Within DFT-r2SCAN, Ag4Zn5Ga2 (P2/m) (remark: metallic, and in good metals electrons carry most of the heat) is found to have a bulk/shear modulus ratio of 3.06, a longitudinal sound velocity vL of 3.91 km/s, a shear sound velocity of 1.87 km/s, an average sound velocity of 2.10 km/s, a Debye characteristic temperature of 249 K and a κph,min of 0.67 W/(m·K).

trigonal BaNpTiO6 (P-31c, trigonal) was studied in DFT-r2SCAN, where its enthalpy of formation equals -3.25 eV/atom.